First-principles data

| Formula | Space group | System | Functional | Remark | Result |
|---|---|---|---|---|---|
| NiHfGe₂ | P4/nmm, tetragonal | - | PBEsol | - | wavenumber of the lowest-lying optical phonon at the Brillouin zone centre (negative if imaginary) 88.39 cm-1 |
| ZrAsS(100) | Immm, orthorhombic | thickness t = 5.4 Å | LDA | doubtful | density of electronic states g(E) within roughly 0.2 eV on either side of the Fermi level 0.348 states/eV per atom |
| PtAu | R-3m | Ni substituting for Pt, 1 in 16 | LDA | - | density of electronic states g(E) within roughly 0.4 eV on either side of the Fermi level 0.758 states/eV per atom |
| Ni₂CoFe(112̄0) | P3̄m1, trigonal | thickness t = 7.4 Å | r²SCAN | - | total magnetic moment per atom 1.60 Bohr magnetons per atom |
| MoTiC₂(101̄0) | R3̄m, rhombohedral | thickness t = 5.3 Å | BEEF-vdW | doubtful: it includes the strain energy of another functional's geometry | surface energy per unit area 3.11 J m⁻² |
| PbLiBr₃ | P2₁/m, monoclinic | Li-site Na, substitution level 1/6 | MACE-MPA-0 (machine-learned potential) | - | energy of substitution 0.07 eV |
| NiSn2 | Fm-3m | - | r²SCAN | - | volume per atom 20.2 Å3/atom |
| AlVO₃ | P2₁/m, monoclinic | - | HSE06 | not the ground state | E_form -2.88 eV/atom |
| zinc metagermanate ilmenite | - | Zn-site Ir, substitution level 1/8 | PBEsol | - | computed widest band gap in the vicinity of the Fermi level 1.431 eV; computed HOMO-LUMO energy gap ΔEHL 0.000 eV |
| Zn₂Cd₃Mg₃O₈ | Amm2, orthorhombic | neutral Mg monovacancy (site 2 of 3), cell size N_atoms = 32 | r²SCAN | - | mean outward displacement of first-shell atoms from the defect site 0.209 angstrom; max. displacement of host atoms 0.510 angstrom |
| L21 InPd₂Zr(110) | - | thickness t = 9.2 Å | PET-OMAD-S (machine-learned potential) | - | surface energy per unit area 1.36 J m⁻² |
| PtScY(101̄0) | P6̄2m, hexagonal | thickness t = 18.3 Å | PBEsol | - | surface energy per unit area 1.35 J m⁻² |
| Ga₃AuPd₄Sr₂ | P4̄m2, tetragonal | - | r²SCAN | - | density of electronic states g(E) within roughly 0.4 eV on either side of the Fermi level 0.437 states/eV per atom |
| In2Al2N3P | Pm | neutral N vacancy (site 1 of 3), 32-atom cell | r²SCAN | - | mean outward displacement of first-shell atoms from the defect site -0.036 angstrom; max. displacement of host atoms 1.566 angstrom |
| CuPt₂ | P1̄, triclinic | - | r2SCAN+SOC | - | density of electronic states g(E) within roughly 0.4 eV on either side of the Fermi level 0.803 states/eV per atom |
| MnNaRb₂F₆(100) | I4/mmm, tetragonal | thickness t = 8.8 Å | PBEsol | - | EA 4.22 eV |
| Ni3AuO | Pm-3m | N substituting for O, 1 in 7 | r²SCAN | - | energy of substitution 0.56 eV |
| BiAlS₂ | C2/m, monoclinic | Al-site Sn, substitution level 1/8 | HISS | - | density of electronic states g(E) within roughly 0.4 eV on either side of the Fermi level 0.078 states/eV per atom |
| CuRbCs₄Sb₂ | R3̄m, rhombohedral | - | OFR2 | doubtful: it includes the strain energy of another functional's geometry | E_form -0.40 eV/atom |
| vanadium monoxide (VO) | P4/nmm, tetragonal | (100) surface plane, thickness t = 4.2 Å | WC | doubtful: it includes the strain energy of another functional's geometry | surface energy per unit area 1.60 J m⁻² |
| CuScOS(112̄0) | R3̄m, rhombohedral | thickness t = 3.6 Å | HSE06 | - | ionisation energy 5.62 eV |
| InAgAuY | - | (110) slab, about 10 Å thick, with copper in place of the outermost silver | PBEsol | - | E_vac − EF 3.80 eV |
| CuNi₄ | C2/m, monoclinic | - | HSE06 | doubtful: the cell isn't fully relaxed | total magnetic moment per atom 0.72 Bohr magnetons per atom |
| RhRuHf₂ | Fm3̄m, cubic | Rh-site Pd, substitution level 1/8 | MS-PBEl | - | density of electronic states g(E) within roughly 0.4 eV on either side of the Fermi level 0.711 states/eV per atom |
| Cu₅Rh₂ | P1̄, triclinic | neutral H interstitial, cell size N_atoms = 28 | HSE06 | - | density of electronic states g(E) within roughly 0.4 eV on either side of the Fermi level 0.486 states/eV per atom |
| CsF₂ | - | (001) slab, about 11 Å thick, with chlorine in place of the outermost fluorine | PBEsol | doubtful | shortest interatomic distance between a substituted site and the remainder of the film 2.009 angstrom |
| hexagonal zinc selenide | - | Zn-site B, substitution level 1/18 | r2SCAN+rVV10 | doubtful | energy of substitution 3.84 eV |
| Mg2CoZn3 | R-3m | neutral Mg vacancy, 24-atom cell, from the pure elements | PBEsol | - | energy of formation 1.86 eV |
| MgLa₂CBi | P4/mmm, tetragonal | - | SCAN+rVV10 | doubtful | density of electronic states g(E) within roughly 0.4 eV on either side of the Fermi level 0.454 states/eV per atom |
| NbSi2C3 | Cm | N substituting for C (next to 2 Nb and 2 Si), 1 in 15 | r²SCAN | - | length of lattice vector a 5.567 angstrom; unit-cell parameter b 9.624 angstrom; c-axis lattice parameter 3.104 angstrom; average distance from the impurity site to the 4 nearest atoms 1.975 angstrom; relative change in volume per atom -0.570 % |
| InB₅P₃As₃ | Cm, monoclinic | neutral B monovacancy (site 2 of 5), 36-atom cell, μi = μi(pure element) | r²SCAN | - | energy of formation 0.16 eV |
| MoNb₁₀ | C2/m, monoclinic | - | r2SCAN+SOC | - | density of electronic states g(E) within roughly 0.4 eV on either side of the Fermi level 1.261 states/eV per atom |